AlCrTa6C4 (P-6m2); HSE; density of states N(E) averaged over approximately EF ± 0.4 eV: 0.224 states/eV per atom